Computed values

tetragonal MgFeAlO$_{4}$ [P4$_{1}$22, #91] by r²SCAN+U → electron mass (in the ab plane) 16 m_e
monoclinic In$_{2}$ThSnTe$_{4}$ [P2/m, #10] by r²SCAN+rVV10 → electron mass (along b) 0.41 m_e, electron mass (along [101]) 2.2 m_e, electron mass (at 2° from [10−1]) 35 m_e
tetragonal Cs$_{4}$SnS$_{4}$ [P4$_{2}$/nmc, #137] by r²SCAN+rVV10 → electron mass (in the ab plane) 0.56 m_e, electron mass (along c) 0.53 m_e
TlHg2InBr4 [P1] by r²SCAN+rVV10 → electron mass (at 8° from [1−10]) 0.35 m_e, electron mass (at 6° from [111]) 0.85 m_e, electron mass (at 5° from [11−1]) 1.9 m_e
C6H4BrCu2N5 [Cc] by r²SCAN+rVV10 → electron mass (along a) 2.3 m_e, electron mass (along b) 10 m_e, electron mass (normal to the ab plane) 32 m_e
tetragonal GaAlP$_{2}$ [P$\bar{4}$m2, #115] by r²SCAN → electron mass (in the ab plane) 0.61 m_e, electron mass (along c) 0.40 m_e
trigonal RbFeMo$_{2}$O$_{8}$ [P$\bar{3}$, #147] by r²SCAN+U → electron mass (in the ab plane) 2.6 m_e
trigonal Li$_{3}$LaP$_{2}$ [P$\bar{3}$m1, #164] by r²SCAN → electron mass (in the ab plane) 0.35 m_e, electron mass (along c) 0.49 m_e
orthorhombic La$_{2}$Th$_{2}$S$_{7}$ [Imm2, #44] by r²SCAN → electron mass (along b) 0.48 m_e, electron mass (along a) 0.58 m_e, electron mass (along c) 0.88 m_e
tetragonal La$_{10}$S$_{19}$ [P4$_{2}$/n, #86] by r²SCAN → electron mass (in the ab plane) 0.40 m_e, electron mass (along c) 0.72 m_e
triclinic LiFe$_{2}$I$_{2}$Br$_{6}$ [P$\bar{1}$, #2] by r²SCAN+U+rVV10 → electron mass (along b) 0.57 m_e
Na2Sr3Br8 [C2/m] by r²SCAN+rVV10 → electron mass (at 8° from c) 0.35 m_e, electron mass (along b) 0.36 m_e, electron mass (at 8° from the normal to the bc plane) 0.40 m_e
NaBaAgSnSe4 [I-4] by r²SCAN+rVV10 → electron mass (in the ab plane) 0.25 m_e, electron mass (along c) 0.34 m_e
tetragonal Ho$_{2}$Be$_{2}$GeO$_{7}$ [P$\bar{4}$2$_{1}$m, #113] by r²SCAN → electron mass (in the ab plane) 0.46 m_e, electron mass (along c) 0.59 m_e
Ba3Ge2P4 [C2/c] by r²SCAN+rVV10 → electron mass (along b) 0.28 m_e, electron mass (at 9° from a) 0.35 m_e, electron mass (at 9° from the normal to the ab plane) 2.6 m_e
monoclinic KH$_{2}$PO$_{4}$ [P2$_{1}$/c, #14] by r²SCAN → electron mass (along b) 0.52 m_e, electron mass (across that direction) 0.54 m_e
monoclinic C$_{6}$H$_{8}$ClN$_{3}$O$_{2}$ [P2$_{1}$/c, #14] by r²SCAN+rVV10 → electron mass (along c) 20 m_e, electron mass (normal to the bc plane) 23 m_e, electron mass (along b) 26 m_e
Hg3SbBr3 [Pm] by r²SCAN+rVV10 → electron mass (along b) 0.062 m_e, electron mass (at 17° from a) 0.36 m_e, electron mass (at 17° from the normal to the ab plane) 0.47 m_e
triclinic C$_{13}$H$_{22}$SSi$_{2}$ [P$\bar{1}$, #2] by r²SCAN+rVV10 → electron mass (at 13° from the normal to the ab plane) 2.0 m_e, electron mass (at 9° from b) 5.2 m_e, electron mass (at 22° from the normal to the bc plane) 15 m_e
orthorhombic Rb$_{2}$PdRh$_{2}$S$_{4}$ [Fmmm, #69] by r²SCAN → electron mass (along a) 0.74 m_e, electron mass (along b) 5.7 m_e
monoclinic HgRuBr$_{6}$ [C2/m, #12] by r²SCAN+rVV10 → electron mass (at 5° from [101]) 4.0 m_e, electron mass (at 6° from [10−1]) 7.5 m_e, electron mass (along b) 9.0 m_e
monoclinic Np(PO$_{4}$)F [C2/m, #12] by r²SCAN → electron mass (at 5° from c) 20 m_e
tetragonal Li$_{2}$SrGeTe$_{4}$ [I$\bar{4}$2m, #121] by r²SCAN+rVV10 → electron mass (in the ab plane) 0.32 m_e, electron mass (along c) 0.28 m_e
orthorhombic K$_{2}$VCl$_{6}$ [Pnnm, #58] by r²SCAN+U+rVV10 → electron mass (along a) 1.2 m_e, electron mass (along b) 2.5 m_e, electron mass (along c) 16 m_e